Simulation summary

W2Mo5 (space group C2/m), (001) surface, 10.3 Å film / r2SCAN / work function 3.9 eV
CrAu4 (space group I4/m), (110) surface, 9.2 Å film / RPBE / work function 4.5 eV
SnGeH, sheet, with F for the outermost H / PBE / work function 6.7 eV
SnSTe (space group P3m1), 2D form, 3 layers / LDA (remark: doubtful) / work function 5.1 eV
NbP (space group I4<sub>1</sub>md), (110)-oriented surface, 3.5 Å film / LDA / work function 4.6 eV
VOBr, sheet / PBE / work function 5.0 eV
PdPb<sub>2</sub> (space group I4/mcm), (101)-oriented surface, 4.5 Å film / PBE / work function 4.0 eV
W<sub>2</sub>CO (space group P3m1), (11-20)-oriented surface, 5.9 Å film / PBE / work function 4.3 eV
Hg<sub>2</sub>PI (space group R3m), 2D form, 1 layer / PBE+D3(BJ) (remark: doubtful) / work function 4.0 eV
PtSeTe (space group P-3m1), (10-10)-oriented surface, 13.6 Å film / PBE / work function 4.9 eV
hcp Hf (space group P6<sub>3</sub>/mmc), (10-10)-oriented surface, 13.7 Å film / PBEsol / work function 4.0 eV [lab value: Hf (hcp, P63/mmc): work function = 3.9 eV (photoemission)]
Ni, (110)-oriented surface, 6.1 Å film / PBE / work function 4.2 eV [lab value: work function = 5.04 eV (fcc, single crystal, (110) face, photoemission)]
Hf2TiN3 (space group Immm), (001) surface, 9.4 Å film / PBEsol / work function 3.5 eV
HfSiSe (space group P4/nmm), (100)-oriented surface, 8.9 Å film / HSE06 (remark: doubtful: the k-mesh, or the interpolation on it, may be too coarse) / work function 4.7 eV
D03-ordered Fe<sub>3</sub>Al, (110)-oriented surface, 6.0 Å film / r2SCAN / work function 4.8 eV
NbN, (11-20) film, about 9 Å thick / PBE / work function 4.1 eV
W3Mo (space group Cmmm), (010) surface, 4.4 Å film / PBE / work function 4.7 eV
LiZn (space group Pm-3m), (110)-oriented surface, 4.3 Å film / PBE+D3 / work function 3.0 eV
theta-Al<sub>2</sub>Cu, (101)-oriented surface, 3.8 Å film / r2SCAN / work function 4.6 eV
VIrO<sub>4</sub> (space group Cmmm), (100)-oriented surface, 9.4 Å film / LDA / work function 6.2 eV
FeMoSi2 (space group P21), (001) surface, 4.7 Å film / vdW-DF-C09 / work function 3.9 eV
MoSi2-type FeAl<sub>2</sub> (space group I4/mmm), (110)-oriented surface, 4.2 Å film / PBEsol (remark: doubtful) / work function 4.6 eV
MnFeNi2 (space group I-4m2), (100) surface, 7.0 Å film / PBEsol (remark: not the ground state) / work function 4.5 eV
WSTe (space group P6<sub>3</sub>mc), 2D form, 4 layers / PBE (remark: doubtful) / work function 3.0 eV